Simulation summary

the intermediate in the aqueous oxidation of the In-P bond of InCl2(H2O)-PH2 (a cluster model of InP) by Br2 (3 further explicit waters, etchant at 1 mol/L, multistep oxidation; at this point: with the bond whole and no new group other than water on the metal after the oxidant has split) was studied in B3LYP-D4/C-PCM, where its interatomic distance r(In-P) for the bond to the departing group equals 2.774 Å.